First-principles data

| crystal | symmetry | method | bulk elastic modulus [GPa] |
|---|---|---|---|
| PtAgSn₆ | R3̄, rhombohedral | DFT (r2SCAN) | 60 |
| Pt₃Cu₅ | Cmmm, orthorhombic | DFT-PBEsol | 213 |